DFT results

α-VIr [Cmmm], (100) surface, 11.5 Å film | MS1 | vacuum work function: 4.63 eV
OSc<sub>6</sub>Sn<sub>2</sub>, (0001) slab, ~10 Å thick, indexed on the ordered crystal's axes, outermost Sc replaced by Y | HSE12s | vacuum work function: 3.40 eV
Nb<sub>9</sub>Ta<sub>2</sub> (001) surface [C2/m], t<sub>film</sub> = 18.6 Å | vdW-DF2 | vacuum work function: 4.24 eV
Sc2AlSi2 [P4/mbm], (100) surface, 16.4 Å film | hybrid DFT (HSE06) | vacuum work function: 3.58 eV
Co<sub>4</sub>Ni<sub>5</sub> (100) surface [I4/mmm], t<sub>film</sub> = 3.7 Å | SOGGA | vacuum work function: 4.50 eV
MoTaV (100) surface [P4/nmm], t<sub>film</sub> = 4.7 Å | hybrid DFT (HSE06) | vacuum work function: 3.70 eV
In<sub>2</sub>Ti (010) surface [Cmmm], t<sub>film</sub> = 13.1 Å | HSEsol+SOC (remark: doubtful) | vacuum work function: 4.04 eV
Sc2ZnAl3 [P63/mmc], (10-10) surface, 4.6 Å film | DFT (r2SCAN) | vacuum work function: 3.68 eV
Nb<sub>4</sub>Ni (010) surface [Fmmm], t<sub>film</sub> = 6.4 Å | DFT (r2SCAN) | vacuum work function: 4.40 eV
IrNi<sub>5</sub>Zn<sub>6</sub> (010) surface [Cmmm], t<sub>film</sub> = 18.3 Å | DFT (LDA) | vacuum work function: 4.49 eV
Ni<sub>2</sub>PdSn<sub>4</sub> (10-11) surface [R-3m], t<sub>film</sub> = 10.6 Å | hybrid DFT (HSE06) | vacuum work function: 4.47 eV
Pt6Ga8Si [R-3], (0001) surface, 10.5 Å film | hybrid DFT (HSE06) | vacuum work function: 4.11 eV
Ag<sub>4</sub>CuLa<sub>5</sub> (101) surface [P4/mmm], t<sub>film</sub> = 14.5 Å | hybrid DFT (HSE06) | vacuum work function: 3.13 eV
Li, (0001) film, about 15 Å thick | DFT (r2SCAN) | vacuum work function: 3.32 eV
GeVZr (001) surface [I4/mmm], t<sub>film</sub> = 7.2 Å | DFT (PBEsol) | vacuum work function: 3.14 eV
SSc<sub>2</sub> (110) surface [P4/nmm], t<sub>film</sub> = 10.2 Å | hybrid DFT (HSE06) | vacuum work function: 3.02 eV
Au<sub>5</sub>Ta (10-10) surface [P-62m], t<sub>film</sub> = 8.5 Å | HSE12s | vacuum work function: 5.27 eV
CuRhScSi<sub>2</sub> (100) surface [I-4m2], t<sub>film</sub> = 5.7 Å | DFT (PBEsol) | vacuum work function: 4.44 eV
Ag<sub>3</sub>Al<sub>6</sub>Zn (10-10) surface [P-3m1], t<sub>film</sub> = 5.1 Å | DFT (PBEsol) | vacuum work function: 4.37 eV
Co (0001) surface [P6/mmm], t<sub>film</sub> = 11.2 Å | DFT (LDA) | vacuum work function: 5.21 eV; vs measured: Co (P63/mmc): work function = 5.2 eV (single crystal, (0001) face, angle-resolved photoemission)
MgPt3 [Pm-3m], (111) surface, 11.3 Å film | SCAN+rVV10 | vacuum work function: 5.05 eV
C<sub>2</sub>NbTa (100) surface [P4/nmm], t<sub>film</sub> = 9.4 Å | r²SCAN+SOC | vacuum work function: 3.87 eV
BaLa<sub>3</sub> (110) surface [P4/mmm], t<sub>film</sub> = 7.9 Å | vdW-DF-cx | vacuum work function: 1.37 eV
PbTe3 [P4/nmm], (100) surface, 6.7 Å film | HSE12 (remark: doubtful) | vacuum work function: 4.91 eV